Calculated properties

Ni(H2PO4)2·2H2O (P21/c) was studied in r2SCAN+U+rVV10 and HSE06, where its high-frequency dielectric constant ε_∞ equals 2.50, its lattice contribution to the permittivity ε_latt equals 2.55, its refraction index equals 1.58, its birefringence magnitude equals 0.063, its reflectance in the transparent region below the gap equals 0.051 and its electronic polarizability α_e equals 14.4 Å³ per formula unit.

Within r²SCAN, Ti5TaC6 (C2/m) is found to have a square root of the per-axis mean-square displacement (MSD) of Ti at 0 K of 0.036 angstrom, a square root of the per-axis mean-square displacement (MSD) of Ta at 0 K of 0.025 angstrom and a square root of the per-axis mean-square displacement (MSD) of C at 0 K of 0.050 angstrom.